First-principles data

Compound	Symmetry	Case	Method	Remark	Result
tetragonal dizirconium silicide	I4/mmm, No. 139	-	DFT-LDA	-	average DOS within approximately ±0.2 eV of the Fermi level 0.584 states/eV per atom
MnNi3Ga2	P-3m1	(10-10) surface, 3.5 Å film	DFT (r2SCAN)	-	average DOS within approximately ±0.2 eV of the Fermi level 0.589 states/eV per atom; near-E$_F$ spin polarization -50.38 %; highest spin moment of any atom 3.916 Bohr magnetons
tetragonal PtK$_2$RbO$_4$	I$\bar{4}$m2, No. 119	(100) slab, 15.8 Å thick film	hybrid DFT (HSE06)	-	average DOS within approximately ±0.2 eV of the Fermi level 0.569 states/eV per atom
Sn3Se4	R-3m	sheet, 1 layer	DFT-LDA	doubtful	average DOS within approximately ±0.2 eV of the Fermi level 0.474 states/eV per atom
rhombohedral Sn$_3$ZnAu$_3$	R$\bar{3}$, No. 148	(11$\bar{2}$0) slab, 7.9 Å thick film	OFR2	doubtful	average DOS within approximately ±0.2 eV of the Fermi level 0.387 states/eV per atom
rhombohedral PtIr	R$\bar{3}$m, No. 166	(10$\bar{1}$1) slab, 9.5 Å thick film	optB88-vdW	-	average DOS within approximately ±0.2 eV of the Fermi level 1.436 states/eV per atom
NiSc$_2$As	-	(010) slab, thickness t ≈ 9 Å (ordered-cell indices), Au substitution at the outermost Ni sites	DFT (r2SCAN)	-	average DOS within approximately ±0.2 eV of the Fermi level 0.433 states/eV per atom; near-E$_F$ spin polarization 24.70 %; highest spin moment of any atom 0.268 Bohr magnetons
tetragonal Pd$_3$Ti	I4/mmm, No. 139	(100) slab, 9.7 Å thick film	r2SCAN+rVV10	-	average DOS within approximately ±0.2 eV of the Fermi level 0.584 states/eV per atom
trigonal MoTa$_5$	P$\bar{3}$m1, No. 164	(10$\bar{1}$0) slab, 8.0 Å thick film	DFT-LDA	-	average DOS within approximately ±0.2 eV of the Fermi level 1.241 states/eV per atom
hexagonal Bi$_2$PtSr$_6$	P$\bar{6}$2m, No. 189	(10$\bar{1}$0) slab, 15.2 Å thick film	optPBE-vdW	-	average DOS within approximately ±0.2 eV of the Fermi level 0.702 states/eV per atom
orthorhombic Cr$_3$V	Cmcm, No. 63	-	DFT-LDA	-	average DOS within approximately ±0.2 eV of the Fermi level 0.577 states/eV per atom
tetragonal UAsTe	P4/nmm, No. 129	(100) slab, 4.1 Å thick film	SCAN+rVV10	doubtful: the cells may be in different spin or electronic states, so their differences needn't come from the stated change	average DOS within approximately ±0.2 eV of the Fermi level 2.902 states/eV per atom; near-E$_F$ spin polarization 99.64 %
L12 Rh$_3$Ta	-	(111) slab, 17.8 Å thick film	N12-SX	-	average DOS within approximately ±0.2 eV of the Fermi level 0.428 states/eV per atom
tetragonal AuRh$_2$Hf$_2$	P4/mbm, No. 127	(101) slab, 10.3 Å thick film	HSE12	doubtful	average DOS within approximately ±0.2 eV of the Fermi level 0.413 states/eV per atom
ZrAg2In	Fm-3m	(110) surface, 9.5 Å film	DFT (PBEsol)	-	average DOS within approximately ±0.2 eV of the Fermi level 0.671 states/eV per atom
tetragonal Ru$_2$ScP$_2$	I4/mmm, No. 139	(100) slab, 7.9 Å thick film	HISS	-	average DOS within approximately ±0.2 eV of the Fermi level 0.345 states/eV per atom
tetragonal Bi$_2$VTi$_4$	I4/mcm, No. 140	(101) slab, 11.4 Å thick film	DFT (PBEsol)	-	average DOS within approximately ±0.2 eV of the Fermi level 0.916 states/eV per atom; near-E$_F$ spin polarization 16.05 %; highest spin moment of any atom 0.493 Bohr magnetons
rhombohedral WNbTa$_2$C$_4$	R3m, No. 160	(11$\bar{2}$0) slab, 6.2 Å thick film	hybrid DFT (HSE06)	-	average DOS within approximately ±0.2 eV of the Fermi level 0.265 states/eV per atom
Pd2ZnIn2	P4/mbm	(100) surface, 3.4 Å film	optPBE-vdW	-	average DOS within approximately ±0.2 eV of the Fermi level 0.560 states/eV per atom
Ga$_3$Co$_2$RhZr$_3$	-	(10$\bar{1}$0) slab, thickness t ≈ 12 Å (ordered-cell indices), Ni substitution at the outermost Co sites	hybrid DFT (HSE06)	-	average DOS within approximately ±0.2 eV of the Fermi level 0.525 states/eV per atom
tetragonal GaIr$_2$Ta	I4/mmm, No. 139	-	rMS-RPBEl	-	average DOS within approximately ±0.2 eV of the Fermi level 0.250 states/eV per atom; average v$_F$ 4.158 10⁵ m/s
CrTaC2	P4/mmm	-	DFT-LDA	-	average DOS within approximately ±0.2 eV of the Fermi level 0.796 states/eV per atom; average v$_F$ 2.769 10⁵ m/s; near-E$_F$ spin polarization 44.21 %; highest spin moment of any atom 1.470 Bohr magnetons
RuSn2	I4/mcm	(100) surface, 9.5 Å film	hybrid DFT (HSE06)	-	average DOS within approximately ±0.2 eV of the Fermi level 0.561 states/eV per atom
orthorhombic NiLa$_2$S	Cmcm, No. 63	(001) slab, 4.1 Å thick film	DFT (r2SCAN)	doubtful	average DOS within approximately ±0.2 eV of the Fermi level 0.811 states/eV per atom
tetragonal NbGeAs	P4/nmm, No. 129	-	r2SCAN+D3(BJ)	-	average DOS within approximately ±0.2 eV of the Fermi level 0.277 states/eV per atom
rhombohedral Ga$_4$Ir$_2$Sc	R$\bar{3}$m, No. 166	-	r2SCAN+D3(BJ)+SOC	-	average DOS within approximately ±0.2 eV of the Fermi level 0.414 states/eV per atom
Ba2TaO4	I4/mmm	(001) surface, 6.6 Å film	DFT (r2SCAN)	-	average DOS within approximately ±0.2 eV of the Fermi level 0.305 states/eV per atom
Mn2Sn3O8	C2/m	(100) surface, 10.0 Å film	DFT (PBEsol)	-	average DOS within approximately ±0.2 eV of the Fermi level 0.043 states/eV per atom; near-E$_F$ spin polarization 96.69 %; highest spin moment of any atom 4.140 Bohr magnetons
tetragonal Y$_2$MgSe$_3$	I4/mmm, No. 139	(001) slab, 8.6 Å thick film	mBEEF	-	average DOS within approximately ±0.2 eV of the Fermi level 0.559 states/eV per atom
hexagonal V$_2$ScB$_6$	P6/mmm, No. 191	-	hybrid DFT (HSE06)	-	average DOS within approximately ±0.2 eV of the Fermi level 0.250 states/eV per atom
tetragonal Ru$_5$TiSi$_4$	P4/mmm, No. 123	(101) slab, 8.6 Å thick film	hybrid DFT (HSE06)	-	average DOS within approximately ±0.2 eV of the Fermi level 0.315 states/eV per atom
tetragonal Ti$_4$HfC$_5$	I4/mmm, No. 139	-	DFT (PBEsol)	-	average DOS within approximately ±0.2 eV of the Fermi level 0.148 states/eV per atom; Voigt–Reuss–Hill shear modulus 185.6 GPa; E$_{VRH}$ 449.3 GPa; c$_{11}$ 502.0 GPa; c$_{12}$ 155.8 GPa; c$_{13}$ 115.3 GPa